formula  system  functional  remark  result
amorphous mixed oxide of indium, gallium and zinc in the atomic proportions 3:1:1  O atom (bonded to 3 In; 3.71 Å from the defect) at interstitial H (charge -1; as a hydroxyl; nearest metals Zn at 2.4 Å, Zn at 2.7 Å, In at 2.7 Å, In at 2.9 Å and In at 2.9 Å)  r²SCAN  such values missed their lab check; a learned potential made the glass; metals trap two of the electrons, and in HSE06 such forms are almost never as stable as charge +1; includes a lasting rearrangement of the glass  quadrupole coupling C_Q of ¹⁷O 6.21 MHz; field-gradient asymmetry η 0.22
Ga2O3 with an amorphous structure  O atom (bonded to 3 Ga; 2.75 Å from the defect) at interstitial H (charge +1; as a hydroxyl; nearest metals Ga at 2.4 Å, Ga at 2.4 Å, Ga at 2.6 Å, Ga at 2.7 Å and Ga at 3.4 Å)  r²SCAN  such values missed their lab check; a learned potential made the glass  quadrupole coupling C_Q of ¹⁷O 6.24 MHz; field-gradient asymmetry η 0.49
In-Ga-O in the amorphous phase (In:Ga at. ratio 1:2)  O atom (bonded to 1 In and 2 Ga at 1.85 to 2.10 Å), defect-free, quenched sample 6  r²SCAN  such values missed their lab check; a learned potential made the glass  quadrupole coupling C_Q of ¹⁷O 4.08 MHz; field-gradient asymmetry η 0.41
amorphous mixed oxide of indium, gallium and zinc in the atomic proportions 1:1:2  O atom (neighbours Zn at 1.88 Å (which has 3 O), Zn at 1.88 Å (3 O), Zn at 1.99 Å (3 O), In at 2.28 Å (5 O); 2.93 Å from the defect) at an O vacancy holding one H (charge +1; as H on metal; the missing O was bonded to 1 Ga and 2 Zn; nearest metals Ga at 1.9 Å, Zn at 1.9 Å, Zn at 2.5 Å, Ga at 3.3 Å and Zn at 3.4 Å)  LAK on r2SCAN geometries  such values missed their lab check; a learned potential made the glass  quadrupole coupling C_Q of ¹⁷O -1.88 MHz; field-gradient asymmetry η 0.47
In-Zn-O in the amorphous phase (In:Zn at. ratio 1:2)  O atom (bonded to 2 In and 2 Zn; 2.77 Å from the defect) at an O vacancy with two H 4.3 Å away (charge 0; as two H on metals; the missing O was bonded to 4 In; the metals nearest to the vacant site are In at 2.2 Å, In at 2.7 Å, In at 2.7 Å, In at 2.9 Å and Zn at 3.0 Å)  r²SCAN  such values missed their lab check; a learned potential made the glass; includes a lasting rearrangement of the glass  quadrupole coupling C_Q of ¹⁷O 2.33 MHz; field-gradient asymmetry η 0.46
In-Zn-O in the amorphous phase (In:Zn at. ratio 5:1)  O atom (bonded to 3 In at 2.12 to 2.19 Å), defect-free, quenched sample 3  HSE06 on r2SCAN geometries  such values missed their lab check; a learned potential made the glass  quadrupole coupling C_Q of ¹⁷O 5.51 MHz
amorphous In-Ga oxide (In:Ga = 1:5)  O atom (bonded to 2 In and 1 Ga; to 2 In and 2 Ga without the defect; 2.42 Å from the defect) at an O vacancy holding two H (charge +2; as one H on metal and a hydroxyl; the missing O was bonded to 3 Ga; nearest metals Ga at 1.9 Å, Ga at 2.2 Å, Ga at 2.3 Å, In at 3.5 Å and Ga at 3.7 Å)  LAK on r2SCAN geometries  such values missed their lab check; a learned potential made the glass  quadrupole coupling C_Q of ¹⁷O -5.21 MHz
Ga-Zn-O in the amorphous phase (Ga:Zn at. ratio 2:1)  O atom (bonded to 2 Ga and 1 Zn; 3.84 Å from the defect) at an O vacancy holding two H (charge +2; as one H on metal and a hydroxyl; the missing O was bonded to 2 Ga and 2 Zn; nearest metals Ga at 1.9 Å, Zn at 1.9 Å, Ga at 2.4 Å, Zn at 2.5 Å and Zn at 3.3 Å)  r²SCAN  such values missed their lab check; a learned potential made the glass; the sign means little, as η is near 1  quadrupole coupling C_Q of ¹⁷O 4.69 MHz; field-gradient asymmetry η 0.90
amorphous mixed oxide of indium, gallium and zinc in the atomic proportions 1:2:1  O atom (bonded to 2 Ga and 1 Zn; 2.92 Å from the defect) at an O vacancy (charge 0; the missing O was bonded to 2 Ga and 2 Zn; nearest metals Ga at 1.3 Å, Zn at 1.8 Å, Zn at 2.0 Å, Ga at 2.4 Å and Ga at 3.2 Å)  r²SCAN  such values missed their lab check; a learned potential made the glass; includes a lasting rearrangement of the glass  quadrupole coupling C_Q of ¹⁷O 4.31 MHz; field-gradient asymmetry η 0.44
amorphous In-Ga-Zn oxide (In:Ga:Zn = 2:1:3)  O atom (bonded to 2 In, 1 Ga and 1 Zn; to 1 In, 1 Ga and 1 Zn without the defect; 3.72 Å from the defect) at an O vacancy (charge +2; the missing O was bonded to 1 Ga and 2 Zn; nearest metals Zn at 2.0 Å, Ga at 2.4 Å, Zn at 2.7 Å, Zn at 2.8 Å and Ga at 3.3 Å)  r²SCAN  such values missed their lab check; a learned potential made the glass; includes a lasting rearrangement of the glass  quadrupole coupling C_Q of ¹⁷O 3.91 MHz; field-gradient asymmetry η 0.59
amorphous mixed oxide of indium, gallium and zinc in the atomic proportions 2:3:1  O atom (bonded to 1 In and 2 Ga at 1.88 to 2.13 Å), defect-free, quenched sample 5  r²SCAN  such values missed their lab check; a learned potential made the glass  quadrupole coupling C_Q of ¹⁷O 5.94 MHz; field-gradient asymmetry η 0.26
In-Ga-O in the amorphous phase (In:Ga at. ratio 2:1)  O atom (bonded to 3 In and 1 Ga; 3.90 Å from the defect) at interstitial H (charge -1; as a hydroxyl; nearest metals In at 2.4 Å, In at 2.5 Å, In at 2.5 Å, In at 2.6 Å and Ga at 3.0 Å)  HSE06 on r2SCAN geometries  such values missed their lab check; a learned potential made the glass; metals trap two of the electrons, and in HSE06 such forms are almost never as stable as charge +1; includes a lasting rearrangement of the glass  quadrupole coupling C_Q of ¹⁷O -1.81 MHz
amorphous Ga-Zn oxide (Ga:Zn = 1:1)  O atom (bonded to 2 Ga and 1 Zn at 1.85 to 2.00 Å), defect-free, quenched sample 5  HSE06 on r2SCAN geometries  such values missed their lab check; a learned potential made the glass; the sign means little, as η is near 1  quadrupole coupling C_Q of ¹⁷O -4.11 MHz
amorphous mixed oxide of indium, gallium and zinc in the atomic proportions 1:4:1  O atom (neighbours Ga at 1.85 Å (which has 4 O), Ga at 1.88 Å (4 O), Ga at 1.89 Å (5 O); 3.83 Å from the defect) at an O vacancy (charge +2; the missing O was bonded to 1 In and 2 Ga; nearest metals Ga at 2.1 Å, In at 2.1 Å, Ga at 2.6 Å, Ga at 3.0 Å and In at 3.5 Å)  HSE06 on r2SCAN geometries  such values missed their lab check; a learned potential made the glass  quadrupole coupling C_Q of ¹⁷O 6.38 MHz; field-gradient asymmetry η 0.08
amorphous mixed oxide of indium, gallium and zinc in the atomic proportions 3:2:1  O atom (bonded to 2 In and 2 Ga at 1.90 to 2.41 Å), defect-free, quenched sample 3  r²SCAN  such values missed their lab check; a learned potential made the glass  quadrupole coupling C_Q of ¹⁷O -4.01 MHz; field-gradient asymmetry η 0.56
In-Zn-O in the amorphous phase (In:Zn at. ratio 1:1)  O atom (bonded to 2 In and 2 Zn; 2.51 Å from the defect) at an O vacancy with one H 2.0 Å away (charge -1; as H on metal; the missing O was bonded to 1 In and 3 Zn; the metals nearest to the vacant site are In at 1.6 Å, Zn at 1.9 Å, Zn at 2.1 Å, Zn at 2.6 Å and Zn at 3.3 Å)  r²SCAN  such values missed their lab check; a learned potential made the glass; it may ionize in a larger cell; metals trap two of the electrons, and in HSE06 such forms are almost never as stable as charge +1  quadrupole coupling C_Q of ¹⁷O -3.26 MHz; field-gradient asymmetry η 0.42
amorphous In-Ga-Zn oxide (In:Ga:Zn = 2:1:1)  O atom (bonded to 2 In and 1 Zn; 2.60 Å from the defect) at an O vacancy holding one H (charge -1; as H on metal; the missing O was bonded to 2 In and 1 Ga; nearest metals In at 2.0 Å, In at 2.1 Å, Ga at 2.1 Å, Zn at 2.7 Å and Zn at 3.2 Å)  r²SCAN  such values missed their lab check; a learned potential made the glass; it may ionize in a larger cell; metals trap two of the electrons, and in HSE06 such forms are almost never as stable as charge +1  quadrupole coupling C_Q of ¹⁷O 4.96 MHz; field-gradient asymmetry η 0.48
In-Zn-O in the amorphous phase (In:Zn at. ratio 1:5)  O atom (bonded to 1 In and 2 Zn; to 1 In and 3 Zn without the defect; 2.71 Å from the defect) at an O vacancy holding two H (charge 0; as two H on metals; the missing O was bonded to 4 Zn; nearest metals Zn at 1.7 Å, Zn at 2.0 Å, Zn at 2.1 Å, Zn at 2.6 Å and In at 3.1 Å)  HSE06 on r2SCAN geometries  such values missed their lab check; a learned potential made the glass  quadrupole coupling C_Q of ¹⁷O 4.44 MHz
In-Zn-O in the amorphous phase (In:Zn at. ratio 2:1)  O atom (bonded to 3 In and 1 Zn; 3.78 Å from the defect) at interstitial H (charge +1; as a hydroxyl; nearest metals Zn at 2.3 Å, In at 2.6 Å, In at 2.7 Å, In at 2.8 Å and In at 3.0 Å)  r²SCAN  such values missed their lab check; a learned potential made the glass  quadrupole coupling C_Q of ¹⁷O 2.68 MHz; field-gradient asymmetry η 0.31
In-Ga-O in the amorphous phase (In:Ga at. ratio 1:1)  O atom (bonded to 3 In and 1 Ga; 3.09 Å from the defect) at interstitial H (charge -1; as a hydroxyl; nearest metals Ga at 2.5 Å, In at 2.5 Å, In at 2.7 Å, In at 2.7 Å and In at 2.8 Å)  LAK on r2SCAN geometries  such values missed their lab check; a learned potential made the glass; it may ionize in a larger cell; metals trap two of the electrons, and in HSE06 such forms are almost never as stable as charge +1; includes a lasting rearrangement of the glass  quadrupole coupling C_Q of ¹⁷O 3.37 MHz
In2O3 with an amorphous structure  O atom (bonded to 3 In at 2.12 to 2.16 Å), defect-free, quenched sample 7  HSE06 on r2SCAN geometries  such values missed their lab check; a learned potential made the glass  quadrupole coupling C_Q of ¹⁷O 4.14 MHz
Ga-Zn-O in the amorphous phase (Ga:Zn at. ratio 1:5)  O atom (bonded to 1 Ga and 3 Zn; 2.81 Å from the defect) at an O vacancy (charge +2; the missing O was bonded to 4 Zn; nearest metals Zn at 1.9 Å, Zn at 2.0 Å, Zn at 2.3 Å, Zn at 2.4 Å and Ga at 2.9 Å)  r²SCAN  such values missed their lab check; a learned potential made the glass  quadrupole coupling C_Q of ¹⁷O -2.05 MHz; field-gradient asymmetry η 0.68
Ga-Zn-O in the amorphous phase (Ga:Zn at. ratio 5:1)  O atom (bonded to 2 Ga and 1 Zn at 1.79 to 2.01 Å), defect-free, quenched sample 3  HSE06 on r2SCAN geometries  such values missed their lab check; a learned potential made the glass; the sign means little, as η is near 1  quadrupole coupling C_Q of ¹⁷O 4.19 MHz
Ga-Zn-O in the amorphous phase (Ga:Zn at. ratio 1:2)  O atom (bonded to 4 Zn; 3.18 Å from the defect) at interstitial H (charge -1; as H on metal; nearest metals Ga at 1.7 Å, Zn at 1.7 Å, Ga at 2.6 Å, Zn at 2.9 Å and Zn at 3.3 Å)  LAK on r2SCAN geometries  such values missed their lab check; a learned potential made the glass; usually not the lowest form at this charge  quadrupole coupling C_Q of ¹⁷O -1.30 MHz
amorphous mixed oxide of indium, gallium and zinc in the atomic proportions 1:1:4  O atom (of a hydroxyl; neighbours Ga at 1.92 Å (which has 5 O), Zn at 2.00 Å (4 O), In at 2.35 Å (6 O); H at 1.008 Å; 1.01 Å from the defect) at interstitial H (charge +1; as a hydroxyl; nearest metals Zn at 2.4 Å, Ga at 2.4 Å, Zn at 2.6 Å, In at 2.7 Å and Ga at 2.8 Å)  HSE06 on r2SCAN geometries  such values missed their lab check; a learned potential made the glass; includes a lasting rearrangement of the glass; the sign means little, as η is near 1  quadrupole coupling C_Q of ¹⁷O 4.03 MHz; field-gradient asymmetry η 0.98
amorphous mixed oxide of indium, gallium and zinc in the atomic proportions 5:1:3  O atom (bonded to 3 In and 1 Zn; 3.21 Å from the defect) at interstitial H (charge +1; as a hydroxyl; nearest metals In at 2.5 Å, In at 2.6 Å, Zn at 2.6 Å, In at 2.7 Å and Zn at 2.7 Å)  HSE06 on r2SCAN geometries  such values missed their lab check; a learned potential made the glass  quadrupole coupling C_Q of ¹⁷O 1.98 MHz
In-Zn-O in the amorphous phase (In:Zn at. ratio 1:3)  O atom (bonded to 1 In and 3 Zn; 3.32 Å from the defect) at an O vacancy (charge +2; the missing O was bonded to 4 Zn; nearest metals Zn at 1.8 Å, Zn at 1.9 Å, Zn at 2.0 Å, Zn at 2.1 Å and Zn at 3.0 Å)  LAK on r2SCAN geometries  such values missed their lab check; a learned potential made the glass  quadrupole coupling C_Q of ¹⁷O -3.28 MHz
In-Ga-O in the amorphous phase (In:Ga at. ratio 3:1)  O atom (bonded to 2 In and 1 Ga; 3.03 Å from the defect) at an O vacancy (charge 0; the missing O was bonded to 3 In; nearest metals In at 1.6 Å, In at 2.2 Å, In at 2.6 Å, In at 2.8 Å and Ga at 3.0 Å)  LAK on r2SCAN geometries  such values missed their lab check; a learned potential made the glass  quadrupole coupling C_Q of ¹⁷O 4.32 MHz
amorphous mixed oxide of indium, gallium and zinc in the atomic proportions 2:1:2  O atom (bonded to 2 In, 1 Ga and 1 Zn; 2.79 Å from the defect) at an O vacancy holding two H (charge +2; as one H on metal and a hydroxyl; the missing O was bonded to 2 In and 1 Zn; nearest metals In at 1.8 Å, Zn at 2.5 Å, Zn at 2.7 Å, In at 2.8 Å and Zn at 3.2 Å)  LAK on r2SCAN geometries  such values missed their lab check; a learned potential made the glass; the structure isn't a minimum in HSE06; includes a lasting rearrangement of the glass; the sign means little, as η is near 1  quadrupole coupling C_Q of ¹⁷O 3.54 MHz
amorphous In-Ga-Zn oxide (In:Ga:Zn = 5:1:6)  O atom (bonded to 3 In and 1 Zn; 2.38 Å from the defect) at interstitial H (charge -1; as a hydroxyl; nearest metals Zn at 2.3 Å, In at 2.5 Å, Ga at 2.8 Å, In at 3.0 Å and Zn at 3.2 Å)  LAK on r2SCAN geometries  such values missed their lab check; a learned potential made the glass; it may ionize in a larger cell; metals trap two of the electrons, and in HSE06 such forms are almost never as stable as charge +1; includes a lasting rearrangement of the glass  quadrupole coupling C_Q of ¹⁷O 1.90 MHz